{"formula": "reactant complex of the gas-phase oxidative addition Ru(CH3)Cp(CO) + H2O → RuH(CH3)Cp(OH)(CO)", "case": "singlet", "xc": "ωB97X-D3(BJ)", "O-H distance (bond that the reaction breaks) [Å]": 0.97, "O-H Mayer bond order (bond that the reaction breaks)": 0.95, "Ru-O distance (bond that the reaction forms) [Å]": 2.21, "Ru-O Mayer bond order (bond that the reaction forms)": 0.34, "Ru-H distance (bond that the reaction forms) [Å]": 2.59, "Ru-H Mayer bond order (bond that the reaction forms)": 0.03}
{"formula": "the reactant complex of the gas-phase oxidative addition Cu(hfac) + CH3OH → CuH(CH3O)(hfac)", "case": "singlet; hfac: hexafluoroacetylacetonate", "xc": "ωB97X-D3(BJ)", "O-H distance (bond that the reaction breaks) [Å]": 0.96, "O-H Mayer bond order (bond that the reaction breaks)": 0.95, "Cu-O distance (bond that the reaction forms) [Å]": 1.98, "Cu-O Mayer bond order (bond that the reaction forms)": 0.34, "Cu-H distance (bond that the reaction forms) [Å]": 2.60, "Cu-H Mayer bond order (bond that the reaction forms)": 0.00}
{"formula": "transition state for gas-phase oxidative addition of CH3OH to Rh(CH2CHCH2)(CO) to give RhH(CH2CHCH2)(CH3O)(CO)", "case": "singlet path", "xc": "ωB97X-D3(BJ)", "O-H distance (breaking bond) [Å]": 1.58, "O-H Mayer bond order (breaking bond)": 0.27, "Rh-O distance (forming bond) [Å]": 2.04, "Rh-O Mayer bond order (forming bond)": 0.50, "Rh-H distance (forming bond) [Å]": 1.53, "Rh-H Mayer bond order (forming bond)": 0.73}
{"formula": "gas-phase oxidative addition of H2O to Rh(CH2CHCH2)(CO)2 to form RhH(CH2CHCH2)(OH)(CO)2", "xc": "ωB97X-D3(BJ)", "remark": "a species has a lower, rearranged form; the path may end in a higher isomer of the product", "O-H distance (broken bond, in the product) [Å]": 3.67, "O-H Mayer bond order (broken bond, in the product)": 0.06}